[ωB97M-V/SMD//B3LYP-D4 with no outer waters and a literature proton hydration energy] dissociation equilibrium [Cd(H2O)7]²⁺ ⇄ H⁺ + [Cd(OH)(H2O)5]⁺ + H2O in aqueous medium (remark: this method missed its lab check; the method's mean absolute error on like measurements is 4.1 log units): ionisation constant pKa at 25 °C = 7.8, standard Gibbs free energy change for the reaction at 25 °C = 44.7 kJ/mol
[LDA on r2SCAN+rVV10 geometries] unsupported (111) thin film of fluorite-structured CeO2 (Fm-3m) with 5 cation layers, with 5 H2O taken up on each face per 51 Å² cell (remark: not checked against measurements; some molecules are loosely bound and turn easily; sensitive to the arrangement of H): unsigned vacuum potential jump ΔV_vac between opposite faces = 0.00 eV
[DFT (r2SCAN)] a-In–Ga–Zn–O with cation ratio In:Ga:Zn = 4:1:1, O atom (bonded to 4 In at 2.07 to 2.20 Å), defect-free, quenched sample 1 (remark: such values missed their lab check; a learned potential made the glass; the sign means little, as η is near 1): ¹⁷O quadrupole coupling constant (C_Q) = -1.01 MHz, asymmetry parameter η of the electric field gradient tensor = 0.94
[r2SCAN+rVV10] midpoint configuration between AbC AcB and AbC BaC in antiparallel-stacked bilayer PtS2, under a vertical pressure of 2 GPa, sites lettered from the bottom, anions in capitals (remark: not checked against measurements): relative energy (enthalpy) vs. AbC AcB stacking = 39.42 meV per unit cell, interlayer distance between facing atomic planes = 2.802 angstrom
[DFT (r2SCAN)] indium gallium oxide (amorphous, 2 In per 1 Ga), O atom (bonded to 3 In and 1 Ga; 2.71 Å from the defect) at interstitial H (charge -1; as H on metal; nearest metals Ga at 1.5 Å, Ga at 2.6 Å, Ga at 2.9 Å, In at 2.9 Å and In at 3.3 Å) (remark: such values missed their lab check; a learned potential made the glass; usually not the lowest form at this charge; includes a lasting rearrangement of the glass): ¹⁷O quadrupole coupling constant (C_Q) = 1.98 MHz, asymmetry parameter η of the electric field gradient tensor = 0.44
[rev-vdW-DF2//r2SCAN+rVV10] HF adsorbate on non-crystalline HfO2 with an areal density of 6.7 OH groups per nm², coverage 0.84 per nm², intact (remark: not checked against measurements; partly dissociated, with a bond stretched by over 18%; one small patch, and a learned potential made the glass; at best metastable, as a reacted form is lower in r2SCAN+rVV10): Ead (negative values indicate attraction to the surface) = -0.91 eV
[r2SCAN ΔSCF on r2SCAN+rVV10 geometries] amorphous Ta2O5 surface at a coverage of 4.7 OH per nm², Ti atom (in C6H18N3Ti; bonded to 3 N, and to 3 O of the surface) of the adsorbed product of the step O-H* + Ti(NMe2)4 → O-Ti(NMe2)3* + HNMe2, coverage 0.79 per nm² (remark: its lab check passed, but had no case like this; one small patch, and a learned potential made the glass; the surface is metastable, as it has a lower form; its calibration, in a metal, may not carry over; the product may have lower forms; less sure for a transition metal in a compound): EB(Ti 2p3/2) (adsorbate-free surface E_vac = 0, calibrated to one experimental line) = 461.07 eV
[ωB97X-D3(BJ)] prereaction complex for the ligand exchange Al(CH3)2Cl(g) + AlH3(g) → AlH(CH3)2(g) + AlH2Cl(g), singlet: entropy change from the isolated reactants at 298 K and 1 bar = -157.5 J/(mol K), internuclear distance R(Al–Al) of the extra bond between the two reacting species = 2.56 angstrom, MBO of the additional inter-reactant Al–Al bond = 0.31, bond length d_C–Al of the additional bond between the two reacting species = 2.13 angstrom, C-Al MBO (additional reactant–reactant bond) = 0.59, sum of Hirshfeld charges on the atoms of the first reactant = 0.04 e
[DFT (r2SCAN)] 4H-carborundum, F_{C} center, 4H polytype, hexagonal (h) C site, neutral, 1 unpaired electron, F relaxed off the site (remark: rough, as a distortion around the defect is nearly unstable): on-site force constant of F along the softest direction = 2.3 eV/Å², intermediate principal on-site spring constant k_mid of fluorine = 6.5 eV/Å², on-site IFC of F (stiffest axis) = 19.7 eV/Å²
[transition-state theory on r2SCAN+rVV10] clean Cu(111) surface, reaction Ru(tmm)(CO)3 → Ru(tmm)(CO)2* + CO* (Ru(tmm)(CO)3 = tricarbonyl(trimethylenemethane)ruthenium) at a full inhibitor layer of ethanethiol (bound by EtSH → C2H5S* + ½ H2; 6.1 per nm²), 1.48 nm² cell, gas at 10 Pa (remark: not checked against measurements; a surface atom is drawn up, over an unknown barrier; no saddle was found; the product can fall back, so it assumes a further step that takes 1 s; the products lie above the transition state; with estimated vibrations): log10 of the site-normalised net rate (s⁻¹) at 150 °C, parallel reactions not considered = -30.2, log10 of the site-normalised net rate (s⁻¹) at 250 °C, parallel reactions not considered = -27.0, log10 of the site-normalised net rate (s⁻¹) at 350 °C, parallel reactions not considered = -24.7
[rev-vdW-DF2 with HSE06 band edges] sapphire (aluminum(III) oxide), As_{Al} center, with the pure elements as reservoirs (remark: not checked against measurements): defect formation energy at mid-gap = 7.41 eV, thermodynamically stable charge state at EF = E_VBM + Eg/2 = 0.00 e
[r2SCAN+rVV10] GaF3(01-12) at its fivefold site, top Ga atom (originally bonded to 5 F) carrying 3 hfac (the surface has 3 F fewer), 2.01 nm² cell (remark: a state may be metastable; crowded by its periodic images): net Bader charge on the Ga atom = 2.24 e, total Bader charge of the ligands = -2.09 e, outward displacement of the Ga atom = 1.55 angstrom, shortest gallium–surface bond length = 1.88 angstrom, remaining surface coordination of the Ga atom, ligands excluded = 3
[B3LYP-D4/C-PCM] reaction of H3O⁺(aq) with the GaAs model cluster Ga(OH)2(H2O)-AsH2 that hydrolyzes the Ga–As bond, 1 further explicit water, etchant at 1 mol/L, hydrolysis (remark: this method missed its lab check; the metal has fewer neighbors than in many solids, so may react far more easily than its film; the metal may hold too few waters; with so few waters the separated reactants lie too high, so the etchant seems too reactive; ωB97M-V's barriers on metals are below measured ones): Gibbs free energy increase at 25 °C between the two points that define the ωB97M-V barrier = 68.3 kJ/mol
[TASK] an O vacancy with added N near the interface of amorphous Al2O3 on amorphous InGaZnO4, 0.2 Å into the amorphous InGaZnO4 from interface 1 (remark: one site in one model; includes a wider rearrangement of the stack; the same calculation in HSE06 missed its lab check): trap energy ET − EV for the +4/+2 transition, with respect to the a-InGaZnO4 valence band = 1.05 eV, trap energy ET − EV for the +2/0 transition, with respect to the a-InGaZnO4 valence band = 1.11 eV, trap energy ET − EV for the +2/-1 transition, with respect to the a-InGaZnO4 valence band = 1.16 eV
[r2SCAN + defect scattering theory] WSi2 (tungsten silicide) (space group I4/mmm, tetragonal), Ti_{Si} center (remark: not checked against measurements; only the initial slope, as a whole at.% may add far less): direction-averaged residual resistivity per atomic percent in the dilute limit = 12.2 μΩ cm per at.%, specific residual resistivity along the a axis (dilute limit) = 9.05 μΩ cm per at.%, out-of-plane (c-axis) residual resistivity per at.%, dilute limit = 18.6 μΩ cm per at.%
[r2SCAN + SOC + Boltzmann transport with a constant mean free path] Li2PtGa (space group F-43m, cubic), r2SCAN structure (remark: the same calculation in r2SCAN missed its lab check; the mean Hall coefficient's sign depends on the scattering that is assumed): ordinary RH at 295 K (low-field limit, negative if electron-like) = -0.325 ×10⁻¹⁰ m³/C